Simulation summary

According to r2SCAN+rVV10, the band of the rock of CH3 bonded to N (mixed with the antisymmetric deformation of CH3 bonded to N; the highest in wavenumber of 3 such; one mode per cell) at the reacting site before the step O-H* + (O)2Hf(C5H5)(NMe2)* → (O)3Hf(C5H5)* + HNMe2 (earlier: HfCp(NMe2)3 binds at O-H and loses NMe2 as HNMe2, then the grafted group loses NMe2 as HNMe2 to another O-H) on a-SiO2 surface at a coverage of 4.1 OH/nm² (in-plane cell area of 1.5 nm²) (remark: not checked against measurements; one small patch, and a learned potential made the glass) has an out-of-plane IR intensity per cell of 0.8 km/mol.